{"compound": "Rb2TbSbTe4", "space_group": "P2/m", "method": "r²SCAN+rVV10", "nearest-neighbour Sb–Te distance [angstrom]": 3.09, "nearest-neighbour Tb–Te distance [angstrom]": 3.10, "nearest-neighbour Rb–Te distance [angstrom]": 3.62}
{"compound": "CaPd₂Al₄", "space_group": "No. 136", "method": "DFT (r2SCAN)", "(ρλ)_max (worst transport axis) [×10⁻¹⁶ Ω m²]": 15.1}
{"compound": "YbHfP₂", "space_group": "No. 166", "method": "DFT (r2SCAN)", "unscreened plasma frequency [eV]": 2.16, "r.m.s. Fermi speed [×10⁵ m/s]": 3.15, "product of electrical resistivity ρ and carrier mean free path λ [×10⁻¹⁶ Ω m²]": 35.0, "smallest intraband plasma frequency [eV]": 2.13, "maximum plasma energy ħω_p [eV]": 2.23, "electrical resistivity times electron mean free path (ρ·λ) for transport along the best axis [×10⁻¹⁶ Ω m²]": 33.5}
{"compound": "Ba₂RhPt₄Sb₃", "space_group": "No. 115", "method": "DFT (r2SCAN)", "volumetric mass density [g/cm^3]": 10.8}
{"compound": "MgCo₆Ga₅", "space_group": "No. 71", "method": "DFT (r2SCAN)", "unscreened plasma frequency [eV]": 3.71, "r.m.s. Fermi speed [×10⁵ m/s]": 5.03, "product of electrical resistivity ρ and carrier mean free path λ [×10⁻¹⁶ Ω m²]": 18.7, "smallest intraband plasma frequency [eV]": 3.41, "maximum plasma energy ħω_p [eV]": 3.90, "electrical resistivity times electron mean free path (ρ·λ) for transport along the best axis [×10⁻¹⁶ Ω m²]": 17.4}
{"compound": "MgAg₂Zn₂", "space_group": "No. 127", "method": "DFT (r2SCAN)", "width of the energy range where the principal components of Re ε differ in sign [eV]": 0.00, "average interband ε₂ between 800 and 2500 nm": 37}
{"compound": "Sr4ZrTi3O12", "space_group": "P4/mmm", "method": "DFT (r2SCAN)", "mean net atomic charge of Sr from Bader analysis [e]": 1.64, "mean net atomic charge of Zr from Bader analysis [e]": 2.65, "mean net atomic charge of Ti from Bader analysis [e]": 2.34, "mean net atomic charge of O from Bader analysis [e]": -1.35}
{"compound": "Nb₅Al₄", "space_group": "No. 193", "method": "DFT (r2SCAN)", "volume [A^3/atom]": 17}
{"compound": "Ba2NiPt3Sb4", "space_group": "P-4m2", "method": "DFT (r2SCAN)", "Ba 5d partial density of states at the Fermi level per eV per Ba atom": 0.45, "Ni 3d partial density of states at the Fermi level per eV per Ni atom": 1.14, "Pt 5d partial density of states at the Fermi level per eV per Pt atom": 0.35, "Sb 5s partial density of states at the Fermi level per eV per Sb atom": 0.068, "Sb 5p partial density of states at the Fermi level per eV per Sb atom": 0.48}
{"compound": "Mg4In3", "space_group": "P63/m", "method": "DFT (r2SCAN)", "electric field gradient (EFG) Vzz at indium nuclei [×10²¹ V/m²]": -2.97, "η of the EFG at In": 0.68, "absolute value of the nuclear quadrupole coupling constant of indium [MHz]": 55.5, "highest pure quadrupole resonance frequency of indium [MHz]": 8.88}
{"compound": "Cs₂CoFeSe₄", "space_group": "No. 70", "method": "r²SCAN+rVV10", "Bader volume averaged over Cs sites [Å3]": 38.1, "Bader volume averaged over Co sites [Å3]": 13.1, "Bader volume averaged over Fe sites [Å3]": 12.7, "Bader volume averaged over Se sites [Å3]": 37.3}
{"compound": "GeNTe", "space_group": "No. 8", "method": "hybrid DFT (HSE06)", "calculated Eg (direct) [eV]": 2.23, "calculated energy gap including spin-orbit interaction [eV]": 1.45, "calculated Eg^dir (with SOC) [eV]": 2.08}
{"compound": "BaNiCuSb₂", "space_group": "No. 119", "method": "DFT (r2SCAN)", "electric field gradient (EFG) Vzz at antimony nuclei [×10²¹ V/m²]": 23.0, "η of the EFG at Sb": 0.10, "absolute value of the nuclear quadrupole coupling constant of antimony [MHz]": 302, "highest pure quadrupole resonance frequency of antimony [MHz]": 90.6}
{"compound": "BaRhO3", "space_group": "P63/mmc", "method": "DFT (r2SCAN)", "Bader volume averaged over Ba sites [Å3]": 23.1, "Bader volume averaged over Rh sites [Å3]": 10.4, "Bader volume averaged over O sites [Å3]": 12.7}
{"compound": "Sc₄Pt₅Cu", "space_group": "No. 123", "method": "DFT (r2SCAN)", "electric field gradient (EFG) Vzz at copper nuclei [×10²¹ V/m²]": 5.30, "η of the EFG at Cu": 0.00, "absolute value of the nuclear quadrupole coupling constant of copper [MHz]": 28.2, "highest pure quadrupole resonance frequency of copper [MHz]": 14.1}
{"compound": "NiAuSe2", "space_group": "R-3m", "method": "r²SCAN + spin-orbit coupling", "orbital moment μL of Ni for spins parallel to the c axis [μ_B]": 0.046, "nickel orbital moment m_orb for S ∥ a [μ_B]": 0.046}